Calculated properties

Task: estimate the r²SCAN+rVV10 result for amorphous Si60K25Na15 oxide (remark: a learned potential made the glass).
Answer: density 2.288 g/cm³, Young's modulus 39.8 GPa, mean coordination of the cations 4.77, mean bond length 2.168 Å and formation energy -2.77 eV/atom

Q: What does r²SCAN+rVV10 give for amorphous Sb52Si7Te25S16 (remark: a learned potential made the glass)?
A: The density is 5.255 g/cm³, the Young's modulus is 23.1 GPa, the mean coordination is 2.80, the mean bond length is 2.734 Å and the formation energy is -0.0647 eV/atom.

Task: estimate the r²SCAN+rVV10 result for glassy Ga26Ge12Se62 (at.%) (remark: a learned potential made the glass).
Answer: density 4.550 g/cm³, Young's modulus 26.9 GPa, mean coordination 3.00, mean bond length 2.422 Å and formation energy -0.447 eV/atom

Q: What does r²SCAN+rVV10 give for glassy Ge10Sb28Se57S5 (at.%) (remark: a learned potential made the glass)?
A: The density is 4.800 g/cm³, the Young's modulus is 17.3 GPa, the mean coordination is 2.53, the mean bond length is 2.541 Å and the formation energy is -0.209 eV/atom.

Task: estimate the DFT (r2SCAN) result for melt-quenched amorphous W58Fe15B27 (at.%) (remark: a learned potential made the glass).
Answer: density 15.41 g/cm³, mean coordination 11.8, mean bond length 2.627 Å and formation energy 0.120 eV/atom

Task: estimate the r²SCAN+rVV10 result for glassy Sn5Sb12Te83 (at.%) (remark: a learned potential made the glass).
Answer: density 5.886 g/cm³, Young's modulus 20.5 GPa, mean coordination 2.62, mean bond length 2.913 Å and formation energy 0.0554 eV/atom

Task: estimate the r²SCAN+rVV10 result for glassy SiO2–B2O3–CaO (86.5 mol% SiO2, 8.1 mol% B2O3, 5.4 mol% CaO) (remark: a learned potential made the glass).
Answer: density 2.287 g/cm³, Young's modulus 61.4 GPa, mean coordination of the cations 3.94, mean bond length 1.645 Å and formation energy -2.92 eV/atom

Q: What does r²SCAN+rVV10 give for glassy Si0.9Al0.1O0.21N1.16 (remark: a learned potential made the glass)?
A: The density is 2.987 g/cm³, the Young's modulus is 230 GPa, the mean coordination of the cations is 4.03, the mean bond length is 1.743 Å and the formation energy is -1.34 eV/atom.